{"formula": "indium phosphide", "sg": "No. 216", "case": "V_In defect at the 90° Shockley partial with P core, Burgers vector 1/6⟨112⟩, line along ⟨110⟩, glide plane (111), core structure: glide set, with the double-period reconstruction, one defect per 16.7 Å of line", "xc": "HSE06 on r2SCAN geometries", "remark": "not checked against measurements; a neighbour fills the vacancy at the core or in the bulk", "lowest-formation-energy charge state in the dislocation core, E_F at midgap [e]": -1, "ground-state charge of the defect in bulk material away from the dislocation, E_F at the middle of the band gap [e]": 1, "ε(+3/+1) − E_VBM in the bulk [eV]": 0.39, "ε(+1/-3) − E_VBM in the bulk [eV]": 1.08}
{"formula": "additional ruthenium atom in the amorphous ZnSnO3 matrix", "case": "Fermi level at mid-gap", "xc": "PBEsol on r2SCAN geometries", "remark": "not checked against measurements; a learned potential made the glass; the cell was lower at charge +3, which isn't counted; charge or spin leaves the guest in some cells; an electronic state is unsure", "q of the most stable charge state [e]": 4}